Simulation summary

Calculations on the reaction O-H* + HfCp2Cl2 → O-Hf(C5H5)Cl2* + CpH (HfCp2Cl2 = dichlorobis(cyclopentadienyl)hafnium) at a full inhibitor layer of butanethiol (bound by BuSH + OH* → C4H9S* + H2O; 3.3 per nm²), less one molecule per cell, on amorphous HfO2 with 6.7 OH per nm² (1.19 nm² cell, gas at 10 Pa) with transition-state theory on ωB97M-V//r2SCAN+rVV10 (remark: not checked against measurements; from a constrained structure, not a true saddle; one patch of a glass that a learned potential made; with estimated vibrations) yield a log₁₀ of the net reaction rate per surface site (s⁻¹) at 150 °C, side reactions ignored of -6.5, a log₁₀ of the net reaction rate per surface site (s⁻¹) at 250 °C, side reactions ignored of -5.7 and a log₁₀ of the net reaction rate per surface site (s⁻¹) at 350 °C, side reactions ignored of -5.1.
With r2SCAN-D4//ωB97X-D3(BJ), we obtain for the gas-phase ion-pair formation e⁻ + Co(MeCp)(CO)2 → Co(MeCp)(CO)⁻ + CO⁺ + e⁻ (remark: not checked against measurements; the double hybrid and the other functionals disagree) a thermodynamic energy threshold E_thr at 0 K of 14.82 eV.
With RPBE, we obtain for the (11-24) TB in WC-type MoP (remark: not checked against measurements) a work of separation of the interface of 2.59 J m⁻².
With DFT-r2SCAN, we obtain for N on Si's site next to N on Si's site in diamond cubic Si (Fd-3m) (in its lowest form at each charge) an Ω_rel at q = 0 of -39.6 Å³, a dE_f/dε for biaxial strain in the (001) plane, tension positive, q = 0 of 303 meV/%, a minimum ∂E_form/∂ε over orientations, uniaxial tension along [110] with lateral relaxation, charge state 0 of 27 meV/% and a dE_f/dε for uniaxial stress ∥ [110] (ε > 0 in tension, q = 0, max. over orientations) of 257 meV/%.
With rev-vdW-DF2//r2SCAN+rVV10, we obtain for the reaction Ti* + MoF6(g) → [1 Mo in Ti's place, with 2 F adsorbed]* + TiF4(g) at a top Ti atom (originally bonded to 5 O) on bare rutile TiO2(110) (1.15 nm² cell) (remark: not checked against measurements; sensitive to the slab's thickness) a ΔE_rxn of the conversion of -2.19 eV.
Calculations on Sb-substituted SiGe (F-43m, 1.56% Sb occupancy on the Si site, 3.7×10²⁰ cm⁻³) (ordered alloy, periodic array of neutral dopants, at the undoped r2SCAN lattice, no spin-orbit coupling) with TASK on r2SCAN geometries (remark: not checked against measurements) yield an electron–dopant scattering potential (rms matrix element × cell volume) for states 0.57 Å⁻¹ apart and 0.04 eV from the band edge of 12 eV Å³.
With r2SCAN + SOC + Boltzmann transport with a constant relaxation time, we obtain for Al3Si2Y2 (C2/m, #12) (r2SCAN structure, axes b < c < a) (remark: the same calculation in r2SCAN missed its lab check on Hall coefficients for a constant mean free path) a low-field ordinary Hall constant at 295 K, averaged over field directions (positive if hole-like) of 4.91 ×10⁻¹⁰ m³/C.
With rev-vdW-DF2//r2SCAN+rVV10, we obtain for the reaction Be (adatom) + Al (top layer) → Be (top layer) + Al (adatom) (an adatom's exchange into the top layer) on clean AlN(11-20) surface (1.07 nm² cell) (remark: not checked against measurements) an E_a of 1.10 eV and a reverse barrier height E_b,rev of 1.76 eV.
Calculations on an a-HfO2/a-In3GaZn2O8 heterojunction (interface 2) with HISS (remark: one small model of the interface; the same calculation in HSE06 missed its lab check) yield a valence band offset, E_V(a-In3GaZn2O8) − E_V(a-HfO2) of -0.04 eV and an E_CBM(a-HfO2) − E_CBM(a-In3GaZn2O8) of 3.21 eV.
With PBEsol on HSE06 geometries, we obtain for a vacancy of Si next to interstitial H in 4H-SiC (P63mc) (4H polytype, charge -1, spin 1, on the hexagonal site of Si, about C3v symmetry, nucleus: C with 4 Si at 1.88 to 1.90 Å, 2.97 Å from the atom with the most spin, mean of 6 alike) an A_iso(¹³C) of 5.73 MHz, a b(¹³C) (where A∥ = a + 2b) of 2.21 MHz and a spin-up minus spin-down electron count in the atom's Voronoi cell of 0.041 electrons.
With RPBE + dilute-defect thermodynamics, we obtain for LaSi2 (I41/amd, #141) (0.2 at.% excess Si) (remark: the same calculation in r2SCAN missed its lab check on diffusion in compounds) a total effective activation energy (vacancy formation plus migration) for diffusion perpendicular to the c axis by Si vacancies at 300 °C of 1.52 eV and an E_a = E_f + E_m for diffusion in the ab plane mediated by La antisite-vacancy pairs at 300 °C, effective value of 8.19 eV.
With DFT-r2SCAN, we obtain for the tetragonal P42/nmc phase of Hf0.5Zr0.5O2 with Sc on 6.25% of the cation sublattice, 1.56% of O sites vacant for charge compensation and a further 1.56% vacant without compensation (stress-free, one quasi-random Hf15Zr15Sc2O62 cell) (remark: the same calculation in r2SCAN+rVV10 missed its lab check) an energy above the polar orthorhombic phase (Pca2_1) of 28.2 meV per formula unit.
With r2SCAN on r2SCAN+rVV10 geometries, we obtain for an S atom (in a molecule with no bond to the surface; bonded to 3 O and C) of intact adsorbed MeSO3H on amorphous SiO2 with 4.1 Si-CH3 groups/nm² (coverage 0.69 per nm²) (remark: one small patch, and a learned potential made the glass) an atoms-in-molecules (AIM) charge on S in the ground state of 3.17 e, a S Bader charge (core-hole state, incl. hole charge) of 2.34 e and a Bader electrons gained by the adsorbate upon core-hole creation (overestimates the charge transfer) of 0.08.
With DFT-r2SCAN, we obtain for an O atom (bonded to 2 In and 1 Ga; to 3 In and 1 Ga without the defect; 3.07 Å from the defect) at an O vacancy holding one H (charge -1; as H on metal; the missing O was bonded to 2 In and 1 Ga; nearest metals In at 2.0 Å, In at 2.0 Å, In at 3.4 Å, In at 3.4 Å and In at 3.5 Å) in amorphous ternary oxide containing indium and gallium in a mole ratio of 3 to 1 (remark: not checked against measurements; a learned potential made the glass; metals trap two of the electrons, and in HSE06 such forms are almost never as stable as charge +1; without the cell's charged background, about 0.2 eV higher per unit of positive charge; with the core hole its sign may differ) an O 1s BE shift (initial state only) vs. mean O BE of the defect-free film of -0.15 eV and an initial-state ΔBE(O 1s) vs. the same atom without the defect of -0.43 eV.
Calculations on an isolated AlN(0001) slab of 6 cation planes built from the P6_3mc wurtzite phase (2×2 cell, with 3 × (NH2⁻ added on the positive face and H⁺ added on the negative face) per 33 Å² cell) with one-shot HSE06 on r2SCAN+rVV10 orbitals and geometries (remark: not checked against measurements; sensitive to the arrangement of H; the k-mesh can miss a band edge) yield an ionisation potential at the positive polar surface of 5.57 eV, an ionisation energy at the polarisation's negative face of 4.01 eV, an EA of the positively polarized surface of 2.37 eV, an electron affinity of the negative polar surface of 0.82 eV and a calculated band gap E_g (counting any surface states) of 3.2 eV.
With r2SCAN ΔSCF on HSE06 geometries, we obtain for an O atom (bonded to 1 H at 0.97 Å and 2 Al at 1.86 Å; bonded to the added H; 3.1 Å into the amorphous Al2O3 from the interface) at interstitial H (charge +1; 4.0 Å into the amorphous Al2O3 from the interface) in a stack of amorphous Al2O3/amorphous SiO2 heterostructure (remark: atoms' shifts narrowly missed their lab check; one small model of the interface) an E_B − ⟨E_B⟩ for O 1s (average taken inside the amorphous Al2O3 without the defect) of 3.00 eV.